Calculated properties

Si(110) capped by a monolayer of H, one on each topmost Si, etch step I(g) → I (on its neighbour Si), with the surface's Si-Si parted (the first reaction of I• near the Si-Si chain bond of (*Si)(*SiH)2SiI), surface unit cell of 1.25 nm²
functional: transition-state theory on HSE06-D3(BJ)//r2SCAN+rVV10 with a ωB97M-V cluster correction
remark: r2SCAN+rVV10 missed its lab check on barriers; a barrierless path may exist; another bond may react more easily; semilocal DFT tends to lower or remove radicals' barriers
lg(k/s⁻¹) at 25 °C, reactant already adsorbed: 7.2
lg(k/s⁻¹) at 250 °C, reactant already adsorbed: 9.6
lg(k/s⁻¹) at 600 °C, reactant already adsorbed: 10.9

amorphous Ga-Zn mixed oxide with a molar Ga-to-Zn ratio of 1:2, O atom (neighbours Ga at 1.86 Å (which has 3 O), Zn at 2.01 Å (4 O), Zn at 2.02 Å (4 O), Zn at 2.05 Å (4 O); 3.18 Å from the defect) at an O vacancy (charge +1; the missing O was bonded to 3 Ga; nearest metals Ga at 1.6 Å, Ga at 1.9 Å, Ga at 2.4 Å, Zn at 3.5 Å and Zn at 3.7 Å)
functional: HSE06 on r2SCAN geometries
remark: not checked against measurements; a learned potential made the glass; this form is never the stable one in HSE06
isotropic hyperfine interaction constant of the ¹⁷O nucleus: -46.5 MHz
smallest-magnitude principal value of the ¹⁷O hyperfine tensor: -30.5 MHz
¹⁷O hyperfine tensor eigenvalue of second-largest magnitude: -30.5 MHz
principal value of A(¹⁷O) with the largest magnitude: -78.4 MHz

MoCl₅ on Cl-precovered Mo(110) (5.3 Cl/nm²), 1.12 nm² surface supercell
functional: rev-vdW-DF2
remark: this method missed its lab check on clean surfaces; the layer rearranges into a higher form than its reference, and a lower one may exist; it may split as it lands; an adsorbed state may be short-lived
change in adsorbate binding energy from the clean surface (positive = weakened, negative = strengthened): 1.74 eV

ring opening of adsorbed cyclo[CCH(O)CH₂CH₂CCHCHCH] to CCHCHCHCCH₂CH₂CHO* on Rh(111)
functional: harmonic transition-state theory on r2SCAN+rVV10//rev-vdW-DF2
remark: the same calculation in rev-vdW-DF2 missed its lab check on barriers; the slab's lower magnetic state isn't used
lg(k_fwd/s⁻¹) at 200 °C: 5.8
lg(k_fwd/s⁻¹) at 300 °C: 7.2
lg(k_fwd/s⁻¹) at 400 °C: 8.2
log10(k_−1/s⁻¹), reverse step, T = 300 °C: 5.0

zincblende boron arsenide, C interstitial, charge state +1, 1 unpaired electron, free-carrier scattering neglected, defect concentration 1 × 10²⁰ cm⁻³
functional: PBEsol (partly with r2SCAN force constants) + T-matrix and Boltzmann transport
remark: the same calculation in r2SCAN missed its lab check on dopants that give free carriers; leaves out scattering by the defect's spin or reorientation; from a small supercell, whose images affect the defect strongly
κL (300 K, massless defect, IFC perturbation only): 154 W/(m·K)

hydroxylated hexagonal La₂O₃(0001) surface with 10.0 OH/nm², band of the O-H stretch of OH bonded to three La (8 modes per cell), 1.2 nm² supercell
functional: r2SCAN+rVV10
remark: such values missed their lab check in r2SCAN+rVV10; one of several forms of this termination
harmonic wave number of the lowest-energy mode in the band: 3764 cm-1
max. harmonic freq. in the band: 3817 cm-1
harmonic vibrational wavenumber for light polarised along the surface normal: 3799 cm-1
harmonic wavenumber for an electric field parallel to the surface: 3779 cm-1

gaseous GaMe(PH3), name: methyl(phosphine)gallium
functional: binary-encounter-Bethe (BEB) theory on Hartree-Fock orbitals with an ωB97M-V threshold
remark: not checked against measurements
maximum total ionisation cross section by electron impact: 11.7 Å²
peak position of the electron-impact ionization cross section: 62 eV

CH₃NH₂ adsorbate on RuAl(100), Al-terminated
functional: optB88-vdW//rev-vdW-DF2
remark: the same calculation in rev-vdW-DF2 missed its lab check on binding energies; the program warned about an electronic state
harmonic-oscillator adsorption free energy at 10 Pa, 200 °C: 0.12 eV
harmonic-oscillator adsorption free energy at 10 Pa, 300 °C: 0.36 eV
harmonic-oscillator adsorption free energy at 10 Pa, 400 °C: 0.60 eV

Al₃Sc (scandium trialuminide) (Pm-3m, #221), freestanding 0.47-nm-thick (111)-oriented thin film, 2 monolayers
functional: RPBE on rescaled r2SCAN geometries
Fermi-level DOS per atom: 1.10 states/(eV atom)

nitrogen substituting for oxygen in amorphous InGaZnO₄, O site originally coordinated by two Ga at 1.83 and 1.85 Å and one Zn at 1.96 Å
functional: HSE06 (relaxed in HSE06)
remark: a learned potential made the glass; not checked against measurements, and a related check on crystals missed; one site in one model
reaction energy Er for occupying the vacant O site from ½N₂ (charge state going from 0 to -1, electron chemical potential at the CBM, negative if downhill): 0.08 eV
reaction energy Er for occupying the vacant O site from ½N₂ (charge state going from +2 to -1, electron chemical potential at the CBM, negative if downhill): 0.00 eV

the reaction Ta(NH2)F2* → Ta(HF)(NH)F* on N-terminated ε-TaN(10-11)
functional: optB88-vdW//rev-vdW-DF2
remark: the same calculation in rev-vdW-DF2 missed its lab check
ETS − EIS, with the adsorbed reactant as initial state: 2.14 eV

Ir (iridium) (Fm-3m, #225), bound vacancy–iodine pair, equilibrated vacancies, P_HI = P_H₂ = 1 bar, provided no compound phase forms
functional: RPBE on rescaled r2SCAN geometries
remark: not checked against measurements
log10 of the equilibrium concentration of dissolved I in atoms per host atom at 100 °C: -69.7
log10 of the equilibrium concentration of dissolved I in atoms per host atom at 400 °C: -40.8
log10 of the equilibrium concentration of dissolved I in atoms per host atom at 800 °C: -27.3

gas-phase reaction Te(OiPr)2 → Te(OiPr) + OiPr
functional: ωB97M(2)//PBE0-D3(BJ)
remark: not checked against measurements
enthalpy of bond dissociation at 298 K: 252.2 kJ mol⁻¹

GePtY (Pnma, #62), r2SCAN-relaxed structure, b < a < c
functional: r2SCAN + Boltzmann transport with a constant mean free path
remark: this method missed its lab check; a component's sign depends on the scattering that is assumed; so anisotropic that a polycrystal's value can lie far from the mean
ordinary low-field Hall coefficient RH for B ∥ a at 295 K (negative for electrons): 4.10 ×10⁻¹⁰ m³/C
ordinary RH at 295 K (H ∥ b, low-field limit, negative if electron-like): -0.202 ×10⁻¹⁰ m³/C
low-field ordinary RH (295 K, H ∥ c): 2.78 ×10⁻¹⁰ m³/C
orientationally averaged weak-field ordinary Hall coefficient at 295 K: 2.23 ×10⁻¹⁰ m³/C

quartz (silica) (P3₂21, #154), B-H pair (B(Si)–Hᵢ), total magnetic moment 1 μB for q = +1 and 0 μB for q = 0
functional: HSE
remark: such values missed their lab check
Franck–Condon energy EFC in final charge state 0, from the ground-state geometry of initial charge state +1: 1.75 eV

amorphous In-Ga mixed oxide with a molar In-to-Ga ratio of 3:1, In atom (neighbours O at 2.02, 2.11, 2.11 and 2.19 Å; nearest metal Ga at 3.07 Å; 2.5 Å from the defect) at an O vacancy (charge +2; the missing O was bonded to 3 In; nearest metals In at 2.3 Å, In at 2.5 Å, In at 2.6 Å, In at 2.6 Å and Ga at 3.5 Å)
functional: LAK ΔSCF on r2SCAN geometries
remark: not checked against measurements; a learned potential made the glass; without the cell's charged background, about 0.2 eV higher per unit of positive charge
In 3d core-level binding energy shift relative to the In average in the defect-free film: 0.27 eV